## Sr4Ag2Mn3O8Se2 (space group I4/mmm)
r2SCAN meta-GGA results
volume per atom: 14.7 Å3/atom

## Ag3Sb (space group Pmmn)
r2SCAN meta-GGA results
calculated band gap with SOC: 0.00 eV
experiment: Ag3Sb (phase not stated): band gap 0 eV (metallic, no gap)